crystal	space group	functional	calculated smallest direct gap [eV]	calculated band gap in the presence of spin-orbit coupling [eV]	calculated direct band gap with SOC [eV]
Rb<sub>2</sub>KTlCl<sub>6</sub>	#14	HSE06	3.99	3.88	3.99